When RuWO₅ (ruthenium tungsten oxide) (P2₁/c) is calculated with r2SCAN+rVV10, the density is 7.85 g/cm³, the energy above competing phases is 75 meV/atom and the cohesive energy is 5.98 eV/atom. We ran DFT (r2SCAN) on Sc₃MgSi (scandium magnesium silicide) (Cmce) and found that its volume is 22 Å³/atom. When RbSmGaH₇ (rubidium samarium gallium hydride) (P2₁/c) is calculated with DFT (r2SCAN) (remark: 4f levels left out), the theoretical band gap is 2.0 eV. We ran r2SCAN+U on Fe₂O₅Te (P2₁/c) and found that its spin polarisation of a current along its best direction is 0.00 %, its largest altermagnetic splitting is 0.00 eV, its mean altermagnetic splitting is 0.000 eV and its lead of the best altermagnetic order over the best other is -30.6 meV per magnetic atom.